Q: What does r²SCAN+rVV10 give for CuBe8C4 (space group Pm-3m)?
A: The ΔE_f is 0.28 eV per atom.

Q: What does GGA-PBE give for KSrP (space group P4/nmm)?
A: The ΔE_f is -0.72 eV per atom.

Task: estimate the r²SCAN+U result for K3TiF6 (space group P21/c).
Answer: ΔE_f -3.35 eV per atom

Task: estimate the r²SCAN result for barium zinc fluoride (space group Cmc2_1).
Answer: ΔE_f -3.41 eV per atom